Computed values

| Crystal | Space group | System | Functional | Remark | Result |
|---|---|---|---|---|---|
| K2SrThSe4 | P2/m | - | HSE06 | - | a-axis length 7.666 Å; cell parameter along the b axis 4.413 Å; lattice constant c 8.048 Å |
| AgTeI | C2/m | (1 0 0) surface, 10.9 Å thick layer | TM | - | ionisation energy 5.32 eV |
| Ti8Mo4Ni3Rh | Pm-3m | - | PBEsol | - | formation energy -0.36 eV/atom |
| Y3Pt2Ni | P21/m | (0 0 1) surface, 10.5 Å thick layer | r2SCAN | - | workfunction 2.46 eV |
| VMo4Ir5 | P4/mmm | - | HSE06 | - | DOS near EF (about ±0.2 eV) 0.477 states/eV per atom |
| PdAuAg6 | P-6m2 | Zn substituting for Au (ZnAu), 1 in every 6 substituted | vdW-DF3-opt1 | doubtful: it includes the strain energy of another functional's geometry | ΔE_sub -0.02 eV |
| Ir2Rh | I4/mmm | (1 0 0) surface, 5.4 Å thick layer | PBEsol | - | workfunction 5.01 eV |
| Ga3PAsSb | Cmc21 | - | LDA | without LO-TO splitting | highest phonon wavenumber at q = 0 (without LO–TO splitting) 361 cm^-1 |
| TiTa4Nb5 | P4/mmm | (1 1 0) surface, 9.3 Å thick layer | PET-OMat-S (machine-learned potential) | - | surface formation energy 1.97 J m-2 |
| Ba2YB2O6Cl | P21/m | neutral O vacancy (site 2 of 4), 48-atom cell, from the pure elements | MACE-MPA-0+D3(BJ) (machine-learned potential) | - | E_f 6.20 eV |
| AgAu3Cu2Sn2 | Pm | - | PBEsol | - | DOS near EF (about ±0.4 eV) 0.337 states/eV per atom |
| Rb2In2As2O | C2/m | (010) surface, 6.4 Å film | PBEsol | - | computed VBM–CBM gap 0.69 eV |